Computed values

| crystal | system | functional | remark | result |
|---|---|---|---|---|
| gas-phase reaction [AlH3]2 → 2 AlH3 | - | PBE0-D3(BJ) | not checked against measurements | dissociation enthalpy at 298 K 155.5 kJ/mol; reaction entropy at 298 K and 1 bar 139 J/(mol K) |
| gas-phase reaction [CoI2]2 → 2 CoI2 | - | PBE0-D3(BJ) | not checked against measurements; a ground state's spin is unsure; spin-orbit coupling is treated only roughly | dissociation enthalpy at 298 K 138.4 kJ/mol; reaction entropy at 298 K and 1 bar 150 J/(mol K) |
| the gas-phase reaction [RhCl(cod)]2 → 2 RhCl(cod) | cod: 1,5-cyclooctadiene | ωB97M-V//PBE0-D3(BJ) | not checked against measurements | dissociation enthalpy at 298 K 235.1 kJ/mol; Gibbs energy of reaction at 298 K and 1 bar 171 kJ/mol; Gibbs energy of reaction at 500 K and 1 bar 126 kJ/mol; Gibbs energy of reaction at 700 K and 1 bar 81 kJ/mol |
| gas-phase reaction [CaMe2]2 → 2 CaMe2 | - | CCSD(T)//PBE0-D3(BJ) | not checked against measurements | dissociation enthalpy at 298 K 224.9 kJ/mol |
| gas-phase reaction [ZnCl(NEt2)]2 → 2 ZnCl(NEt2) | - | ωB97M(2)//PBE0-D3(BJ) | not checked against measurements | dissociation enthalpy at 298 K 173.3 kJ/mol |
| gas-phase reaction [Al(SH)3]2 → 2 Al(SH)3 | - | r²SCAN-D4//PBE0-D3(BJ) | not checked against measurements | dissociation enthalpy at 298 K 140.6 kJ/mol |
| gas-phase reaction [GaH2Cl]2 → 2 GaH2Cl | - | CCSD(T)//PBE0-D3(BJ) | not checked against measurements | dissociation enthalpy at 298 K 106.6 kJ/mol |
| gas-phase reaction [SnI2]2 → 2 SnI2 | - | r²SCAN-D4//PBE0-D3(BJ) | - | dissociation enthalpy at 298 K 102.1 kJ/mol |
| gas-phase reaction [InHMe2]2 → 2 InHMe2 | - | ωB97M-V//PBE0-D3(BJ) | not checked against measurements | dissociation enthalpy at 298 K 91.5 kJ/mol; Gibbs energy of reaction at 298 K and 1 bar 37 kJ/mol; Gibbs energy of reaction at 500 K and 1 bar -4 kJ/mol; Gibbs energy of reaction at 700 K and 1 bar -44 kJ/mol |
| gas-phase reaction [FeCl2]2 → 2 FeCl2 | - | ωB97M(2)//PBE0-D3(BJ) | a ground state's spin is unsure | dissociation enthalpy at 298 K 147.5 kJ/mol |
| the gas-phase reaction [Ga(OtBu)]2 → 2 Ga(OtBu) | - | PBE0-D3(BJ) | not checked against measurements | dissociation enthalpy at 298 K 112.0 kJ/mol; reaction entropy at 298 K and 1 bar 205 J/(mol K) |
| gas-phase reaction [SnF2]2 → 2 SnF2 | - | ωB97M-V//PBE0-D3(BJ) | - | dissociation enthalpy at 298 K 159.8 kJ/mol; Gibbs energy of reaction at 298 K and 1 bar 109 kJ/mol; Gibbs energy of reaction at 500 K and 1 bar 74 kJ/mol; Gibbs energy of reaction at 700 K and 1 bar 40 kJ/mol |
| gas-phase reaction [GaCl2(OAc)]2 → 2 GaCl2(OAc) | - | ωB97M(2)//PBE0-D3(BJ) | not checked against measurements | dissociation enthalpy at 298 K 103.3 kJ/mol |
| gas-phase reaction [InCl2(NEt2)]2 → 2 InCl2(NEt2) | - | ωB97M(2)//PBE0-D3(BJ) | not checked against measurements | dissociation enthalpy at 298 K 263.1 kJ/mol |
| gas-phase reaction [In(OiPr)]2 → 2 In(OiPr) | - | ωB97M(2)//PBE0-D3(BJ) | not checked against measurements | dissociation enthalpy at 298 K 158.1 kJ/mol |
| gas-phase reaction [Ga(SMe)3]2 → 2 Ga(SMe)3 | - | CCSD(T)//PBE0-D3(BJ) | not checked against measurements | dissociation enthalpy at 298 K 121.1 kJ/mol |
| the gas-phase reaction [BMe2(SMe)]2 → 2 BMe2(SMe) | - | ωB97M(2)//PBE0-D3(BJ) | not checked against measurements | dissociation enthalpy at 298 K 36.7 kJ/mol |
| gas-phase reaction [InMe2(vinyl)]2 → 2 InMe2(vinyl) | - | ωB97M(2)//PBE0-D3(BJ) | not checked against measurements | dissociation enthalpy at 298 K 87.1 kJ/mol |
| gas-phase reaction [WCl5]2 → 2 WCl5 | - | CCSD(T)//PBE0-D3(BJ) | not checked against measurements; a ground state's spin is unsure; spin-orbit coupling is treated only roughly | dissociation enthalpy at 298 K 77.2 kJ/mol |
| the gas-phase reaction [VBr4]2 → 2 VBr4 | - | ωB97M(2)//PBE0-D3(BJ) | not checked against measurements; a ground state's spin is unsure; the dimer is a loose pair | dissociation enthalpy at 298 K 14.4 kJ/mol |
| gas-phase reaction Zr2I8 → 2 ZrI4 | - | r²SCAN+rVV10//PBE0-D3(BJ) | not checked against measurements | dissociation enthalpy at 298 K 27.8 kJ/mol |
| gas-phase reaction [BF3]2 → 2 BF3 | - | r²SCAN-D4//PBE0-D3(BJ) | not checked against measurements; the dimer is a loose pair | dissociation enthalpy at 298 K 6.5 kJ/mol |
| gas-phase reaction [SnEt2]2 → 2 SnEt2 | - | r²SCAN-D4//PBE0-D3(BJ) | - | dissociation enthalpy at 298 K 130.4 kJ/mol |
| gas-phase reaction [InMe2(OMe)]2 → 2 InMe2(OMe) | - | ωB97M(2)//PBE0-D3(BJ) | not checked against measurements | dissociation enthalpy at 298 K 209.1 kJ/mol |